Computed values

gas-phase oxygen transfer Ru(CH3)Cp(CO) + N2O → RuO(CH3)Cp(CO) + N2 by ωB97M-V//ωB97X-D3(BJ) (remark: this method missed its lab check on transition metals' reaction enthalpies) -> ΔH of reaction at 298 K -151.0 kJ/mol, ΔG_r at 1 bar and 100 °C -152.5 kJ/mol, ΔG_r at 1 bar and 200 °C -153.2 kJ/mol, ΔG_r at 1 bar and 300 °C -154.0 kJ/mol, ΔG_r at 1 bar and 400 °C -154.8 kJ/mol
protonolysis reaction PtH(CH3)(CO)2(g) + H2(g) → PtH2(CO)2(g) + CH4(g) by ωB97M-V//ωB97X-D3(BJ) (remark: this method missed its lab check on transition metals' reaction enthalpies) -> ΔH of reaction at 298 K -68.2 kJ/mol, ΔG_r at 1 bar and 100 °C -73.4 kJ/mol, ΔG_r at 1 bar and 200 °C -74.8 kJ/mol, ΔG_r at 1 bar and 300 °C -75.9 kJ/mol, ΔG_r at 1 bar and 400 °C -76.8 kJ/mol
gas-phase formation of WH4(O) and AlH2Cl from WH3(O)Cl and AlH3 via ligand exchange by CCSD(T)//ωB97X-D3(BJ) (remark: not checked against measurements) -> ΔH of reaction at 298 K 34.1 kJ/mol
gas-phase protolysis TaHCp2Cl2 + HCl → TaCp2Cl3 + H2 by r2SCAN-D4//ωB97X-D3(BJ) (remark: the same calculation in ωB97M-V missed its lab check on transition metals' reaction enthalpies) -> ΔH of reaction at 298 K -42.7 kJ/mol
the gas-phase abstraction W((CH3)3CN)2(N(CH3)2)2 + CH3 → W((CH3)3CN)2(CH3NCH2)(N(CH3)2) + CH4 by ωB97M-V//ωB97X-D3(BJ) (remark: this method missed its lab check on transition metals' reaction enthalpies) -> ΔH of reaction at 298 K -64.5 kJ/mol, ΔG_r at 1 bar and 100 °C -68.0 kJ/mol, ΔG_r at 1 bar and 200 °C -68.8 kJ/mol, ΔG_r at 1 bar and 300 °C -69.5 kJ/mol, ΔG_r at 1 bar and 400 °C -70.2 kJ/mol
protonolysis reaction SiH2ClF(g) + HF(g) → SiH2F2(g) + HCl(g) by ωB97M-V//ωB97X-D3(BJ) -> ΔH of reaction at 298 K -50.1 kJ/mol, ΔG_r at 1 bar and 100 °C -48.3 kJ/mol, ΔG_r at 1 bar and 200 °C -47.7 kJ/mol, ΔG_r at 1 bar and 300 °C -47.0 kJ/mol, ΔG_r at 1 bar and 400 °C -46.4 kJ/mol
the gas-phase abstraction Ti(CH3CH(CH3)O)4 + OH → Ti(CH3CH(CH2)O)(CH3CH(CH3)O)3 + H2O by PW6B95-D3(BJ)//ωB97X-D3(BJ) (remark: the same calculation in ωB97M-V missed its lab check on transition metals' reaction enthalpies) -> ΔH of reaction at 298 K -58.2 kJ/mol
the gas-phase ligand exchange Ti(CH3)Cl3 + AlI3 → Ti(CH3)Cl2I + AlClI2 by r2SCAN-D4//ωB97X-D3(BJ) (remark: not checked against measurements) -> ΔH of reaction at 298 K 2.2 kJ/mol
gas-phase oxidative addition Rh(C2H4)2(acac) + SiH2Cl2 → RhH(SiHCl2)(C2H4)2(acac), acac: acetylacetonate by PBE0-D3(BJ)//ωB97X-D3(BJ) (remark: the same calculation in ωB97M-V missed its lab check on transition metals' reaction enthalpies; a species has a lower, rearranged form) -> ΔH of reaction at 298 K -29.5 kJ/mol
protonolysis reaction WO(NH2)2F2(g) + NH3(g) → WO(NH2)3F(g) + HF(g) by ωB97M-V//ωB97X-D3(BJ) (remark: this method missed its lab check on transition metals' reaction enthalpies) -> ΔH of reaction at 298 K 43.3 kJ/mol, ΔG_r at 1 bar and 100 °C 49.3 kJ/mol, ΔG_r at 1 bar and 200 °C 50.5 kJ/mol, ΔG_r at 1 bar and 300 °C 51.4 kJ/mol, ΔG_r at 1 bar and 400 °C 52.1 kJ/mol
gas-phase formation of W(CH3)4F2 and Al(CH3)2F from W(CH3)3F3 and Al(CH3)3 via ligand exchange by CCSD(T)//ωB97X-D3(BJ) (remark: not checked against measurements) -> ΔH of reaction at 298 K -56.3 kJ/mol
the gas-phase protolysis Pt(MeCp)(CH3)3 + PH3 → Pt(MeCp)(CH3)2(PH2) + CH4 by PBE0-D3(BJ)//ωB97X-D3(BJ) (remark: the same calculation in ωB97M-V missed its lab check on transition metals' reaction enthalpies) -> ΔH of reaction at 298 K -93.0 kJ/mol
the gas-phase protolysis W(CH3O)2Br3 + CH3OH → W(CH3O)3Br2 + HBr by PW6B95-D3(BJ)//ωB97X-D3(BJ) (remark: the same calculation in ωB97M-V missed its lab check on transition metals' reaction enthalpies; strong spin-orbit coupling is left out) -> ΔH of reaction at 298 K 17.4 kJ/mol
the gas-phase protolysis GaF3 + HN(CH3)2 → Ga(N(CH3)2)F2 + HF by ωB97M-V//ωB97X-D3(BJ) -> ΔH of reaction at 298 K 21.1 kJ/mol, ΔG_r at 1 bar and 100 °C 27.4 kJ/mol, ΔG_r at 1 bar and 200 °C 29.3 kJ/mol, ΔG_r at 1 bar and 300 °C 31.0 kJ/mol, ΔG_r at 1 bar and 400 °C 32.7 kJ/mol
gas-phase oxidative addition of N2H4 to RhCl3 to form Rh(NH2)2Cl3 by PW6B95-D3(BJ)//ωB97X-D3(BJ) (remark: the same calculation in ωB97M-V missed its lab check on transition metals' reaction enthalpies; a ground state's spin is unsure) -> ΔH of reaction at 298 K -139.8 kJ/mol
gas-phase formation of NbHBr4 and SiBr(CH3)3 from NbBr5 and SiH(CH3)3 via ligand exchange by ωB97M-V//ωB97X-D3(BJ) (remark: not checked against measurements) -> ΔH of reaction at 298 K -26.4 kJ/mol, ΔG_r at 1 bar and 100 °C -31.0 kJ/mol, ΔG_r at 1 bar and 200 °C -32.4 kJ/mol, ΔG_r at 1 bar and 300 °C -33.8 kJ/mol, ΔG_r at 1 bar and 400 °C -35.3 kJ/mol